Simulation summary

| Crystal | System | Method | Remark | A_iso(²⁹Si) [MHz] | ²⁹Si anisotropic hyperfine parameter b (with A∥ = a + 2b) [MHz] |
|---|---|---|---|---|---|
| Si | thallium substitutional, charge 0, spin 1/2, about C3v symmetry, nucleus: Si with 4 Si at 2.33 to 2.36 Å, 2.33 Å from the atom with the most spin, mean of 3 alike | r2SCAN on HSE06 geometries | probably depends on the cell's size; the isotropic part lacks core polarization | 0.76 | -2.29 |